Simulation summary

* tetragonal RbMgSb (No. 129): rSCAN mean electron effective mass 0.29 m_e
* rutile WO2: PBEsol formation energy -2.0 eV/atom; vs lab value: WO2 (P21/c): formation enthalpy = -590 kJ/mol (298 K)
* cubic Co8Fe4AlSi3 (No. 221), (001)-plane biaxial strain: -1.5%: PBEsol+DMFT theoretical band gap 0.0 eV
* wurtzite BeSe (P63mc): PBEsol+SOC theoretical smallest direct gap 3.790 eV; vs lab value: BeSe (zincblende, F-43m): smallest direct gap = 5.5 eV (direct gap at zone centre)
* cubic Sr2LuFeO6 (No. 225), under biaxial strain of +2% in the (001) plane, other dimensions fixed: r2SCAN (remark: not the ground state) mean distance to the nearest neighbour 2.093 Å, shortest distance from Lu to its first shell of neighbours 2.147 Å, longest distance from Lu to its first shell of neighbours 2.180 Å
* monoclinic Y3Co2Sn3 (No. 12), (001)-plane biaxial strain: -0.75%: MACE-MPA-0 (machine-learned potential) energy relative to the unstrained cell 1.187 meV/atom, mean in-plane stress, positive in tension -1.138 GPa
* monoclinic GeSi5C2 (No. 6): HSE06 (remark: doubtful: it includes the strain energy of another functional's geometry) formation energy 0.4 eV/atom
* monoclinic C2H12F6N6Ti (No. 12), P = 8 GPa: sX-LDA theoretical smallest direct gap 3.819 eV
* trigonal HfSn4S4Se6 (No. 156): LDA theoretical band gap 0.4 eV
* hexagonal CdTe, shear strain of +2.4% between the [11-20] and [1-100] directions: HSE06 mean distance to the nearest neighbour 2.836 Å, shortest distance from Te to its first shell of neighbours 2.836 Å, longest distance from Te to its first shell of neighbours 2.847 Å
* triclinic In12C2P3N (No. 1): r2SCAN+SOC density of states within about 0.4 eV of the Fermi level 0.245 states/eV per atom
* cubic MgTiFe4 (No. 216), +1% uniaxial strain parallel to [111]: PBEsol (remark: doubtful) net magnetic moment 0.9 μB/atom
* hcp Cu (P63/mmc), +4.5% biaxial strain in the (0001) plane: LDA (remark: without LO-TO splitting) highest zone-center phonon frequency 280 cm-1
* tetragonal CrOF2 (No. 123): MACE-MPA-0 (machine-learned potential) (remark: not the ground state) shear modulus (Hill average) 69.73 GPa, Young's modulus (Hill average) 162.3 GPa, elastic constant C11 239.4 GPa, elastic constant C12 28.41 GPa, elastic constant C13 -18.35 GPa, elastic constant C33 262.7 GPa
* tetragonal BaIr2BAs (No. 107): sX-LDA density of states within about 0.2 eV of the Fermi level 0.252 states/eV per atom
* Pb2AlNbO6 (Fm-3m): r2SCAN (remark: doubtful) mean electron effective mass 0.67 m_e
* tetragonal BaCuPS4 (No. 82), (001)-plane biaxial strain: +4.5%: HSE06 theoretical band gap 3.4 eV
* CoPtAl2 (P21): LDA density of states within about 0.4 eV of the Fermi level 0.701 states/eV per atom, largest spin moment on one atom 0.000 μB
* tetragonal In2Cu2BiSb (No. 115), P = 4 GPa: PBEsol volume 21 Å³/atom
* orthorhombic In2CuMnS4 (No. 42): r2SCAN density of states within about 0.4 eV of the Fermi level 0.312 states/eV per atom, spin polarisation near the Fermi level -53.93 %, largest spin moment on one atom 4.065 μB
* tetragonal V4Mo3Ni (No. 123): PBEsol volume 14 Å³/atom
* tetragonal Y2InGa2N5 (No. 107), lattice parameters set to Sc2InGa2N5 values: PBEsol theoretical smallest direct gap 0.202 eV
* BClBrI (P21/m): PET-MAD-S 1.6+D3(BJ) (machine-learned potential) lowest optical phonon at the zone centre (negative if imaginary) 17.27 cm⁻¹
* MgPb4Se5 (R-3m): GFN1-xTB (tight binding) lowest optical phonon at the zone centre (negative if imaginary) -30.48 cm⁻¹